DFT results

## a shorted capacitor of tetragonal (P4mm) KNbO3 (001) between Ni-ended NiAl(001) electrodes, 16 cation planes thick, ending in NbO2 below and KO above, CsCl-type NiAl strained to fit the film, abrupt single-domain model, polarized toward the top interface, planes counted from the interface that the polarization points away from
r2SCAN+rVV10 results
remark: not checked against measurements
mean cation Bader charge in cation plane 13: 2.84 e
mean cation Bader charge in cation plane 14: 0.83 e
mean cation Bader charge in cation plane 15: 2.80 e
mean cation Bader charge in cation plane 16: 0.78 e

## T-phase (P4mm) PbZr0.5Ti0.5O3 (001) layer between two grounded Pd (001) contacts, 17 cation planes thick, ending in PbO, ordered alloy, fcc Pd strained to fit the film, single domain, planes counted from the interface that the polarization points away from
r2SCAN+rVV10 results
remark: not checked against measurements; an interface reacted
mean cation Bader charge in cation plane 13: 1.40 e
mean cation Bader charge in cation plane 14: 2.45 e
mean cation Bader charge in cation plane 15: 1.40 e
mean cation Bader charge in cation plane 16: 2.44 e
mean cation Bader charge in cation plane 17: 1.02 e